formula; space group; system; method; remark; result
InTaO₄ (indium tantalate); C2/m, #12; Hf_Ta, 1 in 6; RS-DDH; doubtful; calculated largest spacing between adjacent energy levels near the Fermi level 3.036 eV
In₃NiRh₂Mg₃(10-10); P-62m, #189; 6.5 Å film; PBEsol; -; density of states N(E) averaged over approximately E_F ± 0.2 eV 0.499 states/eV per atom
AlYMgGe₂(11-20); P3m1, #156; 4.2 Å film; HSE06; -; calculated E_g 1.02 eV
MgCd3Hg3S7; Cm; Au substituting for Hg (site 3 of 3), 16.7% Au; r²SCAN; -; "lattice parameter a 18.09 Å; unit-cell parameter b 4.120 Å; c lattice constant 10.11 Å; ⟨d⟩ from the doped site to its 4 NNs 2.535 Å; lattice volume change on a per-atom basis -1.219 %"
Sn₂ZnBeAs₄(1 0 0); I-4, #82; 8.6 Å film; r²SCAN; -; E_surf 0.90 J/m2
MoTaO₄(1 0 0); Cmmm, #65; 6.9 Å film; BEEF-vdW; doubtful: it includes the strain energy of another functional's geometry; E_surf 0.96 J/m2
Cr₂W₃(1 1 0); P4/mmm, #123; 8.6 Å film; PBEsol; -; E_vac − E_F 4.91 eV
Ir₃HfY₂; P4/mmm, #123; Hf_Y×, 24-atom cell; r²SCAN; -; "average nearest-neighbor outward relaxation at the defect site -0.058 Å; largest displacement of a host atom 0.120 Å"
Y2Sc2CSn2; I4/mmm; -; MACE-MPA-0 (machine-learned potential); -; mean atomic volume 22.7 Å^3/atom
AgAuLa₂Mg₄(1 1 0); Amm2, #38; 8.0 Å film; HSE06; doubtful: it includes the strain energy of another functional's geometry; E_surf 1.09 J/m2
Cu₈Cr(0 0 1); I4/mmm, #139; 5.4 Å film; HSEsol; -; net magnetic moment μ 0.52 Bohr magnetons per atom
Nb₂GaC (niobium gallium carbide); R-3m, #166; In_Ga, 1 in 7; r²SCAN; -; substitutional energy 0.39 eV